Crystal, Space group, Case, Theory, Result
cesium hafnium oxide Cs2Hf2O5, C2/m, (001)-oriented surface, r²SCAN+rVV10, surface energy 0.44 J m-2
Ag2SiSeS2, Cmc21, -, r2SCAN, total magnetic moment per atom 0.00 Bohr magnetons per atom
Co3IrGe3Sb6Se3, R-3, -, r²SCAN+rVV10, crystal density 7.66 g/cm^3; energy above the convex hull of competing phases 69 meV atom⁻¹; cohesive energy (E_coh) 3.96 eV atom⁻¹
Ni3Rh3Ge2As2, Amm2, -, r2SCAN, volume per atom 15.2 A^3/atom
barium aluminum tantalum oxide Ba2AlTaO6, Fm-3m, -, HSEsol, calculated smallest valence-to-conduction band separation at the same k-point 5.22 eV; calculated Eg^SOC 5.13 eV; crystal density 7.80 g/cm^3; energy above the convex hull of competing phases -24 meV atom⁻¹
MgTi6Ru7 intermetallic, R-3, -, r2SCAN, crystal density 8.39 g/cm^3; energy above the convex hull of competing phases 2 meV atom⁻¹; cohesive energy (E_coh) 6.01 eV atom⁻¹; Fermi-level density of states 0.32 per eV per atom
γ-CsSnBr3, -, -, HSE06+D3, calculated smallest valence-to-conduction band separation at the same k-point 1.22 eV; calculated Eg^SOC 0.89 eV; crystal density 4.35 g/cm^3; energy above the convex hull of competing phases -1 meV atom⁻¹
sodium aluminum selenide NaAlSe2, I-42d, -, r2SCAN, hydrogenic acceptor binding energy 243.66 meV; aB* of a hydrogen-like acceptor 4.1 angstrom; hydrogenic donor binding energy 69.51 meV; effective Bohr radius of a hydrogenic donor 14.0 angstrom; static relative permittivity εr screening a point charge 7.5
zinc beryllium telluride ZnBeTe2, I-42d, -, HSE06, calculated band gap 2.77 eV
fluorite-type AuAl2, -, -, PBEsol, K0 116 GPa
zirconium indium nitride Zr7In3N2, Cmmm, -, r2SCAN, crystal density 7.33 g/cm^3; energy above the convex hull of competing phases 72 meV atom⁻¹; cohesive energy (E_coh) 5.60 eV atom⁻¹; Fermi-level density of states 0.52 per eV per atom
calcium magnesium antimonide Ca3MgSb3, R3c, -, r2SCAN, volume per atom 28.8 A^3/atom